Calculated properties

* stannite-type CuZn₂GaS₄: DFT-HSE06 calculated least direct gap 2.58 eV, calculated band gap with spin-orbit coupling 2.57 eV, density 4.18 g/cm³, energy above competing phases 2 meV/atom